Simulation summary

rock-salt PbSe, negative charge carriers (e⁻); r2SCAN + spin-orbit coupling (remark: The undoped crystal's own electrons and holes change the coefficient by 10 μV/K or more up to 10¹⁸ per cm³ at 300 K, up to 10¹⁹ at 600 K and up to 10¹⁹ at 900 K, and the second set's often at heavier doping and lower temperature too. Those values hang on the gap, and on giving electrons and holes the same relaxation time. r2SCAN usually makes a gap too narrow. HSE06 gives these bands a gap of 0.14 eV); Seebeck coefficient at 300 K (doping 1e+18 per cm³): -166 μV/K; Seebeck coefficient at 300 K (doping 1e+19 per cm³): -108 μV/K; Seebeck coefficient at 300 K (doping 1e+20 per cm³): -51 μV/K
MgHg2S3 [Cmc21, no. 36], negative charge carriers (e⁻); HSE06 + spin-orbit coupling; Seebeck coefficient at 300 K (doping 1e+18 per cm³): -272 μV/K; Seebeck coefficient at 300 K (doping 1e+19 per cm³): -106 μV/K; Seebeck coefficient at 300 K (doping 1e+20 per cm³): -28 μV/K
Zn2SiS4 [I-42m, no. 121], hole transport; r2SCAN + spin-orbit coupling; Seebeck coefficient at 300 K (doping 1e+18 per cm³): 548 μV/K; Seebeck coefficient at 300 K (doping 1e+19 per cm³): 353 μV/K; Seebeck coefficient at 300 K (doping 1e+20 per cm³): 184 μV/K; Seebeck coefficient at 300 K (doping 1e+21 per cm³): 104 μV/K
(H3O)LiSO4 [Pna21, no. 33], hole transport; r2SCAN + spin-orbit coupling (remark: The holes are so heavy that they may hop rather than move in bands, which the calculation assumes); Seebeck coefficient at 300 K (doping 1e+18 per cm³): 767 μV/K; Seebeck coefficient at 300 K (doping 1e+19 per cm³): 568 μV/K; Seebeck coefficient at 300 K (doping 1e+20 per cm³): 370 μV/K; Seebeck coefficient at 300 K (doping 1e+21 per cm³): 175 μV/K
spinel CdAl2S4, hole transport; r2SCAN + spin-orbit coupling; Seebeck coefficient at 300 K (doping 1e+18 per cm³): 690 μV/K; Seebeck coefficient at 300 K (doping 1e+19 per cm³): 491 μV/K; Seebeck coefficient at 300 K (doping 1e+20 per cm³): 295 μV/K; Seebeck coefficient at 300 K (doping 1e+21 per cm³): 112 μV/K
Zn4P6ON12 [I-43m, no. 217], negative charge carriers (e⁻); HSE06 + spin-orbit coupling; Seebeck coefficient at 300 K (doping 1e+18 per cm³): -571 μV/K; Seebeck coefficient at 300 K (doping 1e+19 per cm³): -374 μV/K; Seebeck coefficient at 300 K (doping 1e+20 per cm³): -188 μV/K; Seebeck coefficient at 300 K (doping 1e+21 per cm³): -52 μV/K
AgRhS2 [R-3m, no. 166], negative charge carriers (e⁻); r2SCAN + spin-orbit coupling (remark: The undoped crystal's own electrons and holes change the coefficient by 10 μV/K or more up to 10¹⁸ per cm³ at 900 K, and the second set's often at heavier doping and lower temperature too. Those values hang on the gap, and on giving electrons and holes the same relaxation time. r2SCAN usually makes a gap too narrow. HSE06 gives these bands a gap of 1.64 eV); Seebeck coefficient at 300 K (doping 1e+18 per cm³): -503 μV/K; Seebeck coefficient at 300 K (doping 1e+19 per cm³): -308 μV/K; Seebeck coefficient at 300 K (doping 1e+20 per cm³): -132 μV/K; Seebeck coefficient at 300 K (doping 1e+21 per cm³): -37 μV/K
ordered MgTe0.75S0.25 [Pmn21, no. 31], negative charge carriers (e⁻); HSE06 + spin-orbit coupling; Seebeck coefficient at 300 K (doping 1e+18 per cm³): -294 μV/K; Seebeck coefficient at 300 K (doping 1e+19 per cm³): -120 μV/K; Seebeck coefficient at 300 K (doping 1e+20 per cm³): -30 μV/K